With r2SCAN, we obtain for the (10-14) surface of rhombohedral UTaC2 (R-3m) a r²SCAN adsorption energy E_ads of molecularly adsorbed H2O of -0.79 eV.

Calculations on the (010) surface of orthorhombic GdIr (Cmcm) with r2SCAN yield a r²SCAN adsorption energy E_ads of molecularly adsorbed H2O of -0.86 eV.

Calculations on the (111) surface of G-phase Nb6Co16Ge7 with r2SCAN yield a r²SCAN adsorption energy E_ads of molecularly adsorbed H2O of -0.92 eV.

With r2SCAN, we obtain for the (0001) surface of rhombohedral Ta5Ga2C3 (R-3m) a r²SCAN adsorption energy E_ads of molecularly adsorbed H2O of -0.77 eV.

Calculations on the (103) surface of orthorhombic HfTa2C2 (Immm) with r2SCAN yield a r²SCAN adsorption energy E_ads of molecularly adsorbed H2O of -0.75 eV.

With r2SCAN, we obtain for the (001) surface of orthorhombic Cs3In2Bi2 (Immm) a r²SCAN adsorption energy E_ads of molecularly adsorbed H2O of -0.57 eV.

Calculations on the (0001) surface of hexagonal V2AlN (P63/mmc) with r2SCAN yield a r²SCAN adsorption energy E_ads of molecularly adsorbed H2O of -0.74 eV.

Calculations on the (001) surface of tetragonal Nb5Be2Sb (I4/mcm) with r2SCAN yield a r²SCAN adsorption energy E_ads of molecularly adsorbed H2O of -0.94 eV.

With r2SCAN, we obtain for the (110) surface of CeFe9Si4 (I4/mcm) a r²SCAN adsorption energy E_ads of molecularly adsorbed H2O of -0.79 eV.

Calculations on the (110) surface of Cu2MgO3 (Pmmn) with r2SCAN yield a r²SCAN adsorption energy E_ads of molecularly adsorbed H2O of -1.02 eV.

Calculations on the (010) surface of orthorhombic Mn5Ge (Cmmm) with r2SCAN yield a r²SCAN adsorption energy E_ads of molecularly adsorbed H2O of -0.59 eV.

With r2SCAN, we obtain for the (110) surface of cubic Ir2ZnSi (Fm-3m) a r²SCAN adsorption energy E_ads of molecularly adsorbed H2O of -0.45 eV.

With r2SCAN, we obtain for the (201) surface of tetragonal Hf2Ni2Pd (P4/mbm) a r²SCAN adsorption energy E_ads of molecularly adsorbed H2O of -1.04 eV.

With r2SCAN, we obtain for the (010) surface of Sr3Ni2Ga3 (Cmcm) a r²SCAN adsorption energy E_ads of molecularly adsorbed H2O of -0.95 eV.

With r2SCAN, we obtain for the (001) surface of tetragonal Ac5SnTe4 (I4/m) a r²SCAN adsorption energy E_ads of molecularly adsorbed H2O of -0.80 eV.

Calculations on the (01-18) surface of rhombohedral Zr3TaC2N2 (R-3m) with r2SCAN yield a r²SCAN adsorption energy E_ads of molecularly adsorbed H2O of -0.77 eV.

With r2SCAN, we obtain for the (201) surface of Au3Zn (Cmce) a r²SCAN adsorption energy E_ads of molecularly adsorbed H2O of -0.54 eV.

Calculations on the (210) surface of orthorhombic dinickel silicide with r2SCAN yield a r²SCAN adsorption energy E_ads of molecularly adsorbed H2O of -0.44 eV.

With r2SCAN, we obtain for the (0001) surface of hexagonal HfTiB4 (P6/mmm) a r²SCAN adsorption energy E_ads of molecularly adsorbed H2O of -0.72 eV.

Calculations on the (210) surface of MoCoB (Pnma) with r2SCAN yield a r²SCAN adsorption energy E_ads of molecularly adsorbed H2O of -0.97 eV.

With r2SCAN, we obtain for the (001) surface of tetragonal Sr7Bi3O2 (I4/mmm) a r²SCAN adsorption energy E_ads of molecularly adsorbed H2O of -0.84 eV.

With r2SCAN, we obtain for the (10-10) surface of hexagonal Pd5AuIn3 (P63/mcm) a r²SCAN adsorption energy E_ads of molecularly adsorbed H2O of -0.38 eV.

With r2SCAN, we obtain for the (110) surface of NpFe4Al8 (I4/mmm) a r²SCAN adsorption energy E_ads of molecularly adsorbed H2O of -0.45 eV.

Calculations on the (111) surface of cubic ZrHg3 (Pm-3m) with r2SCAN yield a r²SCAN adsorption energy E_ads of molecularly adsorbed H2O of -0.96 eV.

Calculations on the (001) surface of tetragonal TaMoN (P4/nmm) with r2SCAN yield a r²SCAN adsorption energy E_ads of molecularly adsorbed H2O of -0.71 eV.

With r2SCAN, we obtain for the (11-20) surface of trigonal Ni2ZnSi2 (P-3m1) a r²SCAN adsorption energy E_ads of molecularly adsorbed H2O of -0.49 eV.

With r2SCAN, we obtain for the (001) surface of HfZr2N (Cmc21) a r²SCAN adsorption energy E_ads of molecularly adsorbed H2O of -0.92 eV.

With r2SCAN, we obtain for the (211) surface of tetragonal Ta4FeSi (P4/mcc) a r²SCAN adsorption energy E_ads of molecularly adsorbed H2O of -1.20 eV.

Calculations on the (101) surface of CeIrGe (Pnma) with r2SCAN yield a r²SCAN adsorption energy E_ads of molecularly adsorbed H2O of -0.83 eV.

Calculations on the (201) surface of Mn2Zn5Ga (Pbam) with r2SCAN yield a r²SCAN adsorption energy E_ads of molecularly adsorbed H2O of -0.37 eV.

With r2SCAN, we obtain for the (100) surface of fcc elemental lithium a r²SCAN adsorption energy E_ads of molecularly adsorbed H2O of -0.66 eV.

With r2SCAN, we obtain for the (10-10) surface of Ti3GeC2 (P63/mmc) a r²SCAN adsorption energy E_ads of molecularly adsorbed H2O of -0.80 eV.